First-principles data

With r²SCAN and r²SCAN+rVV10, we obtain for ZrCl$_3$ (#12) an ε$_{inf}$ of 4.30, an ε$_0$ − ε$_∞$ of 2.02, a RI of 2.07, a birefringence of 0.589, a sub-gap reflectivity R of 0.122 and an α$_{el}$ of 12.7 Å³ per formula unit.
With r²SCAN+U and HSE06, we obtain for Mn$_2$VF$_6$ (#136) an ε$_{inf}$ of 2.32, an ε$_0$ − ε$_∞$ of 3.74, a RI of 1.52, a birefringence of 0.022, a sub-gap reflectivity R of 0.043 and an α$_{el}$ of 8.51 Å³ per formula unit.
With r²SCAN+U and HSE06, we obtain for Cs2CrH4F10 (P21/c) an ε$_{inf}$ of 2.07, an ε$_0$ − ε$_∞$ of 3.20, a RI of 1.44, a birefringence of 0.050, a sub-gap reflectivity R of 0.032 and an α$_{el}$ of 15.6 Å³ per formula unit.
Calculations on cubic CsMnF$_3$ (#221) with r²SCAN+U and HSE06 yield an ε$_{inf}$ of 2.47, an ε$_0$ − ε$_∞$ of 5.33, a RI of 1.57, a birefringence of 0.000, a sub-gap reflectivity R of 0.049 and an α$_{el}$ of 6.38 Å³ per formula unit. Experiment gives CsMnF3 (phase not stated) a refractive index of 1.527 (298 K, mean index).
With DFT (r2SCAN), we obtain for NaBa$_3$TaO$_6$ (#167) an ε$_{inf}$ of 3.87, an ε$_0$ − ε$_∞$ of 16.0, a RI of 1.97, a birefringence of 0.055, a sub-gap reflectivity R of 0.106 and an α$_{el}$ of 21.3 Å³ per formula unit.
With r²SCAN and r²SCAN+rVV10, we obtain for Cs3Lu2Cl9 (R-3c) an ε$_{inf}$ of 2.82, an ε$_0$ − ε$_∞$ of 3.34, a RI of 1.68, a birefringence of 0.000, a sub-gap reflectivity R of 0.064 and an α$_{el}$ of 38.4 Å³ per formula unit.
With hybrid DFT (HSE06), we obtain for Ba2LaGaSe5 (P-1) an ε$_{inf}$ of 5.50, a RI of 2.34, a birefringence of 0.067, a sub-gap reflectivity R of 0.162 and an α$_{el}$ of 39.2 Å³ per formula unit.
Calculations on CsH$_3$P$_2$O$_6$ (#2) with DFT (r2SCAN) yield an ε$_{inf}$ of 2.40, an ε$_0$ − ε$_∞$ of 5.52, a RI of 1.55, a birefringence of 0.026, a sub-gap reflectivity R of 0.046 and an α$_{el}$ of 13.0 Å³ per formula unit.
Calculations on Li$_2$CdGeO$_4$ (#31) with hybrid DFT (HSE06) yield an ε$_{inf}$ of 3.13, a RI of 1.77, a birefringence of 0.068, a sub-gap reflectivity R of 0.077 and an α$_{el}$ of 9.20 Å³ per formula unit.
With hybrid DFT (HSE06), we obtain for Gd(SO$_4$)Cl (#14) an ε$_{inf}$ of 3.08, a RI of 1.76, a birefringence of 0.037, a sub-gap reflectivity R of 0.075 and an α$_{el}$ of 10.0 Å³ per formula unit.
With hybrid DFT (HSE06), we obtain for pyr-FeF$_3$ an ε$_{inf}$ of 2.11, a RI of 1.45, a birefringence of 0.000, a sub-gap reflectivity R of 0.034 and an α$_{el}$ of 4.47 Å³ per formula unit. When FeF3 (rhombohedral, R-3c) is measured, the refractive index is 1.54 (single crystal, at 525 nm).
Calculations on C$_5$H$_4$MnN$_2$O$_5$ (#4) with r²SCAN+rVV10 and HSE06 yield an ε$_{inf}$ of 2.80, an ε$_0$ − ε$_∞$ of 2.05, a RI of 1.67, a birefringence of 0.282, a sub-gap reflectivity R of 0.063 and an α$_{el}$ of 15.4 Å³ per formula unit.
With hybrid DFT (HSE06), we obtain for YOF (#70) an ε$_{inf}$ of 2.93, a RI of 1.71, a birefringence of 0.042, a sub-gap reflectivity R of 0.069 and an α$_{el}$ of 4.03 Å³ per formula unit. In the lab, YOF (orthorhombic) shows a refractive index of 1.76 (at 589 nm).
Calculations on BaEr2S4 (Pnma) with DFT (r2SCAN) yield an ε$_{inf}$ of 5.49, an ε$_0$ − ε$_∞$ of 8.79, a RI of 2.34, a birefringence of 0.065, a sub-gap reflectivity R of 0.161 and an α$_{el}$ of 25.2 Å³ per formula unit.
With DFT (r2SCAN), we obtain for Ge(TeO$_3$)$_2$ (#14) an ε$_{inf}$ of 3.66, an ε$_0$ − ε$_∞$ of 4.63, a RI of 1.91, a birefringence of 0.100, a sub-gap reflectivity R of 0.098 and an α$_{el}$ of 15.5 Å³ per formula unit.
Calculations on P$_2$TeO$_7$ (#2) with hybrid DFT (HSE06) yield an ε$_{inf}$ of 3.03, a RI of 1.74, a birefringence of 0.157, a sub-gap reflectivity R of 0.073 and an α$_{el}$ of 13.1 Å³ per formula unit.
Calculations on GdBi2O4Cl (P4/mmm) with hybrid DFT (HSE06) yield an ε$_{inf}$ of 4.90, a RI of 2.21, a birefringence of 0.146, a sub-gap reflectivity R of 0.143 and an α$_{el}$ of 18.4 Å³ per formula unit.
With DFT (r2SCAN), we obtain for SrCaNF (R3m) an ε$_{inf}$ of 4.27, an ε$_0$ − ε$_∞$ of 12.3, a RI of 2.07, a birefringence of 0.270, a sub-gap reflectivity R of 0.121 and an α$_{el}$ of 8.51 Å³ per formula unit.
Calculations on Mn(PO$_4$)F (#2) with hybrid DFT (HSE06) yield an ε$_{inf}$ of 4.34, a RI of 2.08, a birefringence of 0.271, a sub-gap reflectivity R of 0.124 and an α$_{el}$ of 9.82 Å³ per formula unit.
With hybrid DFT (HSE06), we obtain for Rb3NiO2 (P42/mnm) an ε$_{inf}$ of 3.19, a RI of 1.79, a birefringence of 0.032, a sub-gap reflectivity R of 0.079 and an α$_{el}$ of 14.1 Å³ per formula unit.
Calculations on C$_{12}$H$_{16}$AgBF$_4$N$_4$O$_2$ (#81) with hybrid DFT (HSE06) yield an ε$_{inf}$ of 2.30, a RI of 1.52, a birefringence of 0.052, a sub-gap reflectivity R of 0.042 and an α$_{el}$ of 29.2 Å³ per formula unit.
With r²SCAN and r²SCAN+rVV10, we obtain for K$_3$WO(SH)S$_3$ (#31) an ε$_{inf}$ of 3.37, an ε$_0$ − ε$_∞$ of 2.56, a RI of 1.84, a birefringence of 0.108, a sub-gap reflectivity R of 0.087 and an α$_{el}$ of 25.5 Å³ per formula unit.
Calculations on WO(SO$_4$)$_2$ (#14) with hybrid DFT (HSE06) yield an ε$_{inf}$ of 2.71, a RI of 1.65, a birefringence of 0.075, a sub-gap reflectivity R of 0.060 and an α$_{el}$ of 13.9 Å³ per formula unit.
With DFT (r2SCAN), we obtain for NaHoS$_2$ (#166) an ε$_{inf}$ of 4.78, an ε$_0$ − ε$_∞$ of 7.73, a RI of 2.19, a birefringence of 0.267, a sub-gap reflectivity R of 0.139 and an α$_{el}$ of 11.9 Å³ per formula unit.